Computed values

clean (10-10) facet of wurtzite-structure ZnO, reaction Zn* + BCl3(g) → [1 B in Zn's place, with 1 Cl adsorbed]* + ZnCl2(g) at a top Zn atom (originally bonded to 3 O), cell area 1.34 nm² | HSE06-D3(BJ)//r2SCAN+rVV10 (remark: not checked against measurements) | reaction energy of the conversion -3.02 eV
clean (0001)-oriented α-Al2O3 slab, reaction Al* + Ga(CH3)3(g) → [1 Ga in Al's place]* + Al(CH3)3(g) at a top Al atom (originally bonded to 3 O), cell area 1.37 nm² | r2SCAN+rVV10 (remark: not checked against measurements) | reaction energy of the conversion 2.24 eV
clean TiO2(110) (rutile), reaction Ti* + NbF5(g) → [1 Nb in Ti's place, with 1 F adsorbed]* + TiF4(g) at a top Ti atom (originally bonded to 5 O), cell area 1.15 nm² | RPBE//r2SCAN+rVV10 (remark: not checked against measurements; sensitive to the slab's thickness) | reaction energy of the conversion -0.81 eV
a-SiO2, 1.4 free OH per square nanometre, reaction Si* + TiF4(g) → [1 Ti in Si's place]* + SiF4(g) at a top Si atom (originally bonded to 4 O), cell area 1.45 nm² | rev-vdW-DF2//r2SCAN+rVV10 (remark: not checked against measurements; one patch of a glass that a learned potential made; the site is in a strained three-membered ring; the surface is metastable, as it has a lower form) | reaction energy of the conversion -0.27 eV